DFT results

RuSi in Pm-3m, interstitial Ar, lowest-energy site, Ar kicks out Si and occupies its site, Ar coordinated by 8 Ru and 7 Si, host Si displaced off-lattice by r²SCAN → Ar LVM energy (lowest of 3 modes, fixed host) 32 meV, Ar LVM energy (middle of 3 modes, fixed host) 36 meV, vibrational quantum hν of Ar in a rigid host (stiffest of three modes) 37 meV
Ti2AlC in P6_3/mmc, Ar at a vacancy trap on the Ti sublattice, 5 Ti and 7 Al neighbouring Ar, after migration of one Al from its own sublattice to that of Ti by r²SCAN → Ar LVM energy (lowest of 3 modes, fixed host) 19 meV, Ar LVM energy (middle of 3 modes, fixed host) 20 meV, vibrational quantum hν of Ar in a rigid host (stiffest of three modes) 23 meV
Ti in P63/mmc, Ar trapped at a vacancy, Ar next to 12 Ti by r²SCAN → Ar LVM energy (lowest of 3 modes, fixed host) 9 meV, Ar LVM energy (middle of 3 modes, fixed host) 12 meV, vibrational quantum hν of Ar in a rigid host (stiffest of three modes) 13 meV